Calculations on Si₉Ge₃N₁₆ in #1 (-1.5% biaxial strain in (100), no Poisson relaxation) with DFT (r2SCAN) yield a lowest optical phonon at the zone centre (negative if imaginary) of 156.2 cm⁻¹, a mean electronic relative permittivity of 4.156 and a long-wavelength refractive index (mean over directions) of 2.039.

Calculations on SnSi₂Ge₃ in #156 with GFN1-xTB (tight binding) yield a lowest optical phonon at the zone centre (negative if imaginary) of 38.76 cm⁻¹.

Calculations on Al₂NP in #156 with MACE-MPA-0 (machine-learned potential) yield a lowest optical phonon at the zone centre (negative if imaginary) of 161.7 cm⁻¹.

Calculations on WC-type NbN in #187 with AM05 yield a lowest optical phonon at the zone centre (negative if imaginary) of 528.8 cm⁻¹.